Simulation summary

## a-InGaZnO4 with a surface OH coverage of 6.9 per nm², tricarbonyl(trimethylenemethane)ruthenium adsorbed, A = 1.16 nm² per cell
HSE06-D3(BJ)//r²SCAN+rVV10 results
remark: not checked against measurements; one patch of a glass that a learned potential made; the slab has a lower form
E_ads of the molecule (negative = bound): -0.89 eV

## aluminum(III) oxide (Al2O3) (R-3c, No. 167), corundum structure, uniaxial compression along [2-1-10], all other stress components relaxed
r2SCAN results
volumetric strain (expansion positive) under 0.8% compressive strain: -0.4 %
volumetric strain (expansion positive) under 2% compressive strain: -1.0 %
volumetric strain (expansion positive) under 4% compressive strain: -2.0 %
volumetric strain (expansion positive) under 6% compressive strain: -2.8 %
volumetric strain (expansion positive) under 8% compressive strain: -3.5 %
volumetric strain (expansion positive) under 10% compressive strain: -3.9 %

## zinc-blende SiGe, P-vacancy pair (P_Ge–V_Si), an ordered alloy, charge 0, spin 1/2, about Cs symmetry, nucleus: Ge with 3 Si at 2.41 to 2.50 Å, 3.64 Å from the atom with the most spin, mean of 2 alike
HSE06 results
remark: rough, as it's sensitive to the k-mesh; the isotropic part lacks core polarization
⁷³Ge isotropic HF parameter a: -24.9 MHz
⁷³Ge axial hyperfine parameter b (defined by A∥ = a + 2b): -1.33 MHz

## [Cu(C3H4N2)2]⁺ dissolved in water, linear, singlet, ligand bound by 2 ring N, protonated at ring N ×2; ligand, in any protonation state: imidazole
ωB97M-V/SMD//B3LYP-D4 with no outer waters results
energy of the highest occupied molecular orbital: -9.332 eV
E(LUMO) (may correspond to a diffuse state): 0.900 eV
implicit solvation energy: -196.4 kJ mol⁻¹
dipole moment in the center-of-mass frame: 2.74 D

## ZB indium monoarsenide, Sb at the In position, defect charge of +2
HSE06 results
onsite force constant Φii of the antimony atom along any direction: 10.7 eV/Å²

## gaseous Rh(CO)(NO)⁺, doublet, cation of: carbonyl(nitrosyl)rhodium
PBE0-D3(BJ)//ωB97X-D3(BJ) results
electronic spin-state splitting E_quartet − E_doublet: 0.74 eV

## gaseous SnF2
ωB97M-V//PBE0-D3(BJ) results
ground-state multiplicity: 1

## c-ZrO2 (100) slab in vacuum (Fm-3m, 2 cation layers), adsorbate-free, no symmetry breaking allowed
r²SCAN+rVV10 results
remark: not checked against measurements; keeps its phase only while its symmetry is held
tensile (+) or compressive (−) surface stress along the cell's 5.08 Å axis: 4.94 N/m
diagonal component of the surface stress tensor perpendicular to the 5.08 Å lattice vector (tension taken as positive): 4.94 N/m
absolute shear surface stress along the 5.08 Å lattice vector: 0.02 N/m